First-principles data

The etch step (*N)3SiF + HF(g) → (*N)2SiF2 + *NH (HF breaking the Si-N back bond, with a neighbouring group of the surface as the proton's relay) on amorphous Si3N4 with 4.3 NH2 and 4.3 NH per nm² (at the Si that starts bonded to F at 1.60, N at 1.73, N at 1.76 and N at 1.78 Å, whose 1.78 Å bond breaks, 1.16 nm² cell) was studied in transition-state theory on r²SCAN+rVV10 (remark: this method missed its lab check on barriers; a higher saddle may lie on the way; its edge-sharing tetrahedra may be unusually reactive; one patch of a glass that a learned potential made; one site of one small amorphous model; the surface is metastable, as it has a lower form), where its log10 of the elementary-step rate per free surface site in s⁻¹ from the gas at p = 1 Torr and T = 250 °C equals -3.9, its log10 of the elementary-step rate per free surface site in s⁻¹ from the gas at p = 1 Torr and T = 600 °C equals -1.5, its log10 k (k in s⁻¹, reaction from the adsorbed state, 25 °C) equals -12.6, its log10 k (k in s⁻¹, reaction from the adsorbed state, 250 °C) equals -2.1 and its log10 k (k in s⁻¹, reaction from the adsorbed state, 600 °C) equals 3.5. Within transition-state theory on HSE06-D3(BJ)//r²SCAN+rVV10, the reaction SbH3(g) → SbH2* + H* (dissociative adsorption) at the two atoms of one dimer (bare Ge and bare Ge) on clean germanium (001) surface with a 2×1 reconstruction (A = 2.56 nm² per surface cell) (remark: r2SCAN+rVV10 missed its lab check on barriers; a barrierless path may exist) is found to have a common logarithm of the barrier-crossing frequency per free site, in s⁻¹, from the gas at 1 Torr and 400 °C of 4.4, a common logarithm of the barrier-crossing frequency per free site, in s⁻¹, from the gas at 1 Torr and 500 °C of 4.2, a log10 of the surface reaction rate constant in s⁻¹, starting from the adsorbed state, at 300 °C of 6.6, a log10 of the surface reaction rate constant in s⁻¹, starting from the adsorbed state, at 400 °C of 7.5 and a log10 of the surface reaction rate constant in s⁻¹, starting from the adsorbed state, at 500 °C of 8.1. Within transition-state theory on r²SCAN+rVV10, the reaction O-SiH2(NEt2)* + N2H4 → O-SiH2(NHNH2)* + HNEt2 (co-reactant's ligand exchange; following O-H* + SiH2(NEt2)2 → O-SiH2(NEt2)* + HNEt2; the grafted Si is bonded to one O of the surface) on SiO2(101) (α-cristobalite, 4.9 single silanols/nm²) (in-plane supercell area of 1.63 nm²) (remark: this method missed its lab check on barriers; a higher saddle may lie on the way; the products lie above the transition state) is found to have a common logarithm of the reaction rate in s⁻¹ per open site under 1 Torr of reactant gas at 100 °C of 1.6, a common logarithm of the reaction rate in s⁻¹ per open site under 1 Torr of reactant gas at 200 °C of 1.2, a common logarithm of the reaction rate in s⁻¹ per open site under 1 Torr of reactant gas at 300 °C of 0.9, a common logarithm of the reaction rate in s⁻¹ per open site under 1 Torr of reactant gas at 400 °C of 0.8, a base-10 logarithm of the forward reaction rate constant (s⁻¹) from the adsorbed complex at 100 °C of 2.3 and a base-10 logarithm of the forward reaction rate constant (s⁻¹) from the adsorbed complex at 200 °C of 4.2. Within transition-state theory on r²SCAN+rVV10, the reaction Sb(CH3)3(g) → Sb(CH3)2* + CH3* (dissociative adsorption) at the two atoms of one dimer (bare Si and bare Si) on otherwise hydrogen-covered, 2×1-reconstructed (001) surface of silicon (in-plane supercell area of 2.36 nm²) (remark: this method missed its lab check on barriers) is found to have a common logarithm of the reaction rate in s⁻¹ per open site under 1 Torr of reactant gas at 400 °C of 0.9, a common logarithm of the reaction rate in s⁻¹ per open site under 1 Torr of reactant gas at 600 °C of 1.1, a common logarithm of the reaction rate in s⁻¹ per open site under 1 Torr of reactant gas at 800 °C of 1.2, a common logarithm of the reaction rate in s⁻¹ per open site under 1 Torr of reactant gas at 1000 °C of 1.4, a base-10 logarithm of the forward reaction rate constant (s⁻¹) from the adsorbed complex at 400 °C of 2.0 and a base-10 logarithm of the forward reaction rate constant (s⁻¹) from the adsorbed complex at 600 °C of 4.4. The etch step (*Ge)(*Si)GeF2 + HF(g) → (*Si)GeF3 + *GeH (HF breaking the Ge-Ge back bond; once the site has reacted with 1 F2) on fluorine-passivated Si0.5Ge0.5(100)-2×1 surface with a single F bonded to every dimer atom (reacting Ge with initial Ge–F 1.72, 1.78 Å, Ge–Si 2.40 Å and Ge–Ge 2.43 Å, 2.43 Å bond cleaved, 1.22 nm² supercell) was studied in transition-state theory on r²SCAN+rVV10 (remark: this method missed its lab check on barriers; one random arrangement of the alloy), where its log10 of the elementary-step rate per free surface site in s⁻¹ from the gas at p = 1 Torr and T = 25 °C equals -19.4, its log10 of the elementary-step rate per free surface site in s⁻¹ from the gas at p = 1 Torr and T = 250 °C equals -9.9, its log10 of the elementary-step rate per free surface site in s⁻¹ from the gas at p = 1 Torr and T = 600 °C equals -4.8, its log10 k (k in s⁻¹, reaction from the adsorbed state, 25 °C) equals -18.4, its log10 k (k in s⁻¹, reaction from the adsorbed state, 250 °C) equals -5.2 and its log10 k (k in s⁻¹, reaction from the adsorbed state, 600 °C) equals 1.9.